Simulation summary

LAK on r2SCAN geometries gives a Ga atom (neighbours O at 1.90, 1.91, 1.93 and 1.94 Å; H at 1.71 Å; nearest metal Ga at 2.84 Å; 1.71 Å from the defect) at an O vacancy with one H 2.9 Å away (charge -1; as H on metal; the missing O was bonded to 4 Ga; the metals nearest to the vacant site are Ga at 1.4 Å, Ga at 1.5 Å, Ga at 2.4 Å, Ga at 3.5 Å and Ga at 3.8 Å) in amorphous In-Ga mixed oxide with a molar In-to-Ga ratio of 1:5 (remark: such values missed their lab check; a learned potential made the glass; metals trap two of the electrons, and in HSE06 such forms are almost never as stable as charge +1; the sign means little, as η is near 1) a C_Q (e²qQ/h) of ⁷¹Ga of -16.8 MHz and an asymmetry parameter η of the electric field gradient tensor of 0.91.